| crystal | space group | case | functional | remark | ΔE_sub [eV] |
|---|---|---|---|---|---|
| Cu3SbSe4 | I-42m | vanadium substitutional on Sb, 1 in every 4 substituted | DFT-LDA | doubtful: it includes the strain energy of another functional's geometry | -1.03 |
| Zr6C2N | P-31m | Hf substitutional on Zr, 1 in every 18 substituted | r2SCAN meta-GGA | doubtful: the cells may differ in a second way, such as a distortion that only some of them made, so their differences needn't come from the stated change | -0.08 |
| Ca5ZnO6 | C2/m | Hg substituting for Zn, 1 in 4 | r2SCAN meta-GGA | - | 1.93 |
| Zr-Pd-Au compound Zr2PdAu3 | P4mm | Ni substitutional on Pd, 1 in every 4 substituted | HSE06 hybrid DFT | - | 1.05 |
| C15 Cr2Ti | - | Sb substitutional on Ti, 1 in every 8 substituted | HSE06 hybrid DFT | - | 0.18 |
| Pt-Cu compound Pt7Cu | Fm-3m | Sn substitutional on Pt (next to 2 Cu and 10 Pt), 1 in every 28 substituted | SOGGA | doubtful: it includes the strain energy of another functional's geometry | -1.23 |
| barium tantalum oxide (Ba5Ta4O15) | P-3m1 | Ir substitutional on Ta (3-fold site), 1 in every 4 substituted | r2SCAN meta-GGA | - | 8.98 |
| ordered Mg0.25Zn0.75S0.875Se0.125 | Cm | In substitutional on Zn (site 1 of 6), 1 in every 12 substituted | SevenNet-l3i5 (machine-learned potential) | - | 0.71 |
| epsilon-InSe | P-6m2 | Pd substituting for Se (site 1 of 2), 1 in 16 | HSE06 hybrid DFT | doubtful: it includes the strain energy of another functional's geometry | 1.69 |
| La2BiO2 | I4/mmm | Cd substituting for Bi, 1 in 5 | r2SCAN+rVV10+SOC | - | 1.38 |
| ordered Sn0.2Ge0.2Si0.6 | R-3m | Bi substitutional on Sn, 1 in every 6 substituted | HSE06 hybrid DFT | - | 1.28 |
| Pt-Ga-Bi compound Pt5GaBi | P4/mmm | Ag substitutional on Bi, 1 in every 4 substituted | GGA-PBEsol | - | 1.00 |
| Co-Ni-Ag compound Co2NiAg | I4/mmm | Pb substitutional on Ag, 1 in every 9 substituted | r2SCAN-L | doubtful: it includes the strain energy of another functional's geometry | 0.17 |
| La2Au | Pnma | Ag substituting for Au, 1 in 8 | MACE-MPA-0 (machine-learned potential) | - | 1.19 |
| barium magnesium silicide (Ba2Mg3Si4) | P-1 | Zr substitutional on Ba (14-fold site), 1 in every 8 substituted | PET-MAD-S 1.6 (machine-learned potential) | - | 2.13 |
| Sc-Ni-Ga compound ScNiGa4 | P2_1/m | Pb substitutional on Ga (2-fold site), 1 in every 16 substituted | r2SCAN+rVV10+SOC | doubtful: it includes the strain energy of another functional's geometry | 1.26 |